Calculated properties

Within HSE06-D3(BJ)//r2SCAN+rVV10, the reaction O-Fe(iPr-amd)* + H2O + H2O → O-Fe(OH)* + HiPr-amd + H2O (co-reactant's ligand exchange; following O-H* + Fe(iPr-amd)2 → O-Fe(iPr-amd)* + HiPr-amd; the grafted Fe is bonded to one O and one OH of the surface; iPr-amd = N,N'-diisopropylacetamidinato) on α-cristobalite SiO2(101) with 4.9 single silanols per nm² (1.63 nm² cell) (remark: not checked against measurements) is found to have a co-adsorption energy of both molecules before reaction (negative if bound) of -1.34 eV, a reaction energy (from the separated reactants to the separated products) of 0.81 eV, a reaction energy (from the separated reactants to the separated products, at the best site found) of 0.47 eV, a reaction energy (from the separated reactants to the adsorbed products, before desorption) of -1.34 eV and a desorption energy of both gaseous products of 2.16 eV.